First-principles data

formula  symmetry  theory  result
HfVCr  Imma  r2SCAN  ρλ figure of merit along the worst transport axis 11.7 ×10⁻¹⁶ Ω m²
Tl2Ac2PaS6  C2/m  r2SCAN+rVV10  electron effective mass mn* (density of states) 2.6 m_e; conduction-band effective DOS at 300 K 1.1e+20 per cm³; splitting between the lowest CB and the next like-spin CB 0.00 eV; energy of the opposite-spin conduction band minimum above the CBM 0.14 eV; valence-band hole effective mass 43 m_e; valence band DOS mass 10 m_e
Ba8PdAg2Au  P2/m  r2SCAN  Au 5d PDOS per atom integrated over occupied states 9.8; centre of gravity of the occupied Au 5d states with respect to the Fermi energy -4.90 eV
C2H8N5O3P  P2_1/c  r2SCAN+rVV10  electron effective mass mn* (density of states) 5.1 m_e; conduction-band effective DOS at 300 K 2.9e+20 per cm³; ΔE to next CB 0.00 eV; valence-band hole effective mass 3.2 m_e; valence band DOS mass 3.2 m_e; effective valence band density of states (300 K) 1.4e+20 per cm³